DFT-r2SCAN run on BaZnO2 (P3_121) finished: ΔEf = -2.26 eV atom⁻¹
DFT-r2SCAN run on Li47TcO23N (Pm) finished: net spin moment = 0.00 μB/atom
DFT-r2SCAN run on Rb2Zn2ThSeS4 (C2/c) finished: net spin moment = 0.00 μB/atom
r2SCAN+rVV10 run on MnO2 (Pnma) finished: net spin moment = 0.00 μB/atom
DFT-r2SCAN run on Ba4PbO6 (R-3c) finished: modulus of elasticity in shear = 36 GPa, Young's modulus of elasticity = 94 GPa
DFT-PBEsol run on Sc3Ti2Ge3 (P6_3/mcm) finished: mean energy for a set of vacant lattice sites = 2.54 eV
DFT-r2SCAN run on BaRuO3 (R-3m) finished: modulus of elasticity in shear = 28 GPa, Young's modulus of elasticity = 78 GPa
DFT-r2SCAN run on NaLaVO4 (P4/nmm), interstitial He atom (He_i) finished: interstitial helium binding energy = -0.55 eV, relaxation volume of one He interstitial = 3.1 Å³, change in total magnetic moment of the cell on adding one He atom = 0.00 μ_B
r2SCAN+rVV10 run on Te7O6F30 (P-1) finished: volume per atom = 13.1 A^3/atom
an optimally tuned hybrid (PBE-based) run on LiAgGa2O4 (P-3m1) finished: tuned fraction of short-range exact exchange = 27.5 %, spatial spread of the Wannier orbital on which the hybrid functional is tuned = 1.13 Å²
DFT-r2SCAN run on ordered ZnGa2Se2.5S1.5 (P2_1) finished: calculated density = 4.68 g/cm3, energy above the convex hull of competing phases = 16 meV atom⁻¹, atomization energy per atom = 3.36 eV atom⁻¹
DFT-r2SCAN run on Ba2Sc2(B2O5)(BO3)2 (C2/c) finished: modulus of elasticity in shear = 40 GPa, Young's modulus of elasticity = 107 GPa
DFT-r2SCAN run on Tl2Ti2O5 (C2/m) finished: bulk modulus = 72 GPa
DFT-r2SCAN run on K4Bi3SbO12 (R3), (11-20) surface (remark: may be polar) finished: specific surface energy = 0.88 J/m^2
r2SCANh run on Ag8CuMg15Ga7SnS32 (P1) finished: ΔEf = -1.11 eV atom⁻¹
r2SCAN+rVV10 run on CdBe3Te4 (I-42m) finished: volume per atom = 25.1 A^3/atom
r2SCAN+rVV10 run on SnGe6As (P-3m1) finished: net spin moment = 0.00 μB/atom
r2SCAN+rVV10 run on alpha-AgSO4(001) slab (C2/c) finished: CBM depth below vacuum (semi-local functional) = 6.93 eV, ionization energy (IE) calculated with a semilocal XC functional = 7.43 eV
DFT-r2SCAN run on Ga5Al3GeO14 (P1) finished: net spin moment = 0.00 μB/atom
DFT-HSE06 run on Ca2GeO4 (Pbam) finished: calculated band gap Eg = 4.62 eV
DFT-PBEsol run on CoBe4Si (F-43m) finished: ΔEf = -0.23 eV atom⁻¹
the study of a defect in HSE06 (on r2SCAN's structures) run on HfGeO4 (I41/a), P on Ge's site finished: phosphorus donor binding energy below the conduction band edge with the HSE06 hybrid functional = 0.59 eV, defect acceptor charge transition level (CTL) relative to EV from the HSE06 hybrid functional = 5.62 eV, HSE06 ionization energy of the deepest defect level, measured from the nearer band edge = 0.59 eV
r2SCAN+rVV10 run on Ag5Al3Se6I2 (I-43m) finished: calculated band gap Eg = 1.44 eV
DFT-HSE06 run on CaPbMgTeO6 (P2_1) finished: calculated minimum direct band gap = 4.73 eV
DFT-r2SCAN run on ZrVC2(10-11) slab (P6_3/mmc) finished: workfunction = 2.67 eV
DFT-r2SCAN run on orthorhombic CoTe2(120) slab (Pnnm) finished: workfunction = 4.88 eV
r2SCAN+rVV10 run on LiMgMnIn12Ga2As16(111) slab (Fmm2) finished: specific surface energy = 0.67 J/m^2
DFT-r2SCAN run on SrTa4O11 (P6_322) finished: bulk modulus = 188 GPa
DFT-r2SCAN run on Ni5Si3 (C2/c) finished: volume per atom = 11.2 A^3/atom
r2SCAN+rVV10 run on LiCd2Al5Te10 (P1) finished: volume per atom = 31.7 A^3/atom
r2SCAN+U run on Ba2NiNbO6 (R-3m) (remark: the crystal is unstable) finished: reaction energy for O2 evolution = 0.72 eV per molecule
r2SCAN+rVV10 run on CsLa2SbS2 (P-3m1) finished: ΔEf = -1.95 eV atom⁻¹